Computed values

Crystal, Space group, System, Functional, Remark, Result
orthorhombic HgZn2Sn2Te5, No. 44, -, PBEsol, doubtful, density of states within about 0.2 eV of the Fermi level 0.279 states/eV per atom
RuNiCu2Al4, Pmmm, -, MS2, -, density of states within about 0.2 eV of the Fermi level 0.307 states/eV per atom
SnSe3, P4/mmm, -, r2SCAN, doubtful, density of states within about 0.2 eV of the Fermi level 0.502 states/eV per atom; mean Fermi velocity 9.522 10⁵ m/s
tetragonal Ni4Zn3Al, No. 139, at 2.5 GPa, r²SCAN+rVV10, -, density of states within about 0.2 eV of the Fermi level 0.327 states/eV per atom
tetragonal Ag3Al5, No. 99, -, MS-B86bl, -, density of states within about 0.2 eV of the Fermi level 0.274 states/eV per atom
tetragonal MoPtAl2, No. 123, (001) plane strained biaxially by -3%, HSEsol+SOC, -, "density of states within about 0.2 eV of the Fermi level 0.311 states/eV per atom; mean Fermi velocity 3.999 10⁵ m/s; energy relative to the unstrained cell 31.26 meV/atom; mean in-plane stress, positive in tension -11.78 GPa"
trigonal MoPd2Au2, No. 164, -, LDA (VWN), -, density of states within about 0.2 eV of the Fermi level 0.810 states/eV per atom
monoclinic Nb5Hf, No. 12, "-1.5% strain along the [100] axis, no transverse cell relaxation", HSE12s+SOC, -, "density of states within about 0.2 eV of the Fermi level 1.147 states/eV per atom; energy relative to the unstrained cell 2.829 meV/atom; uniaxial stress, positive in tension -3.519 GPa"
tetragonal InTiPt6, No. 123, -, r2SCAN, -, density of states within about 0.2 eV of the Fermi level 0.508 states/eV per atom
orthorhombic Ta3GaC, No. 63, -, HSE06, -, density of states within about 0.2 eV of the Fermi level 0.270 states/eV per atom
CuAl2-type In2Cu, -, shear strain of +4.5% between the [001] and [100] directions, vdW-DF-cx, -, density of states within about 0.2 eV of the Fermi level 0.364 states/eV per atom; energy relative to the unstrained cell 2.850 meV/atom; shear stress 1.198 GPa
trigonal TiNb2RuN4, No. 164, -, r²SCAN-L, -, density of states within about 0.2 eV of the Fermi level 0.676 states/eV per atom
rhombohedral GaAlAsBi, No. 160, -, PBEsol, -, density of states within about 0.2 eV of the Fermi level 0.077 states/eV per atom
orthorhombic OsIr3, No. 65, -, HSEsol+SOC, -, density of states within about 0.2 eV of the Fermi level 0.652 states/eV per atom; mean Fermi velocity 7.454 10⁵ m/s
tetragonal Mg2LaAg2, No. 139, -, LDA, -, density of states within about 0.2 eV of the Fermi level 0.705 states/eV per atom
orthorhombic NbWMoC3, No. 38, -, HSE06, -, density of states within about 0.2 eV of the Fermi level 0.399 states/eV per atom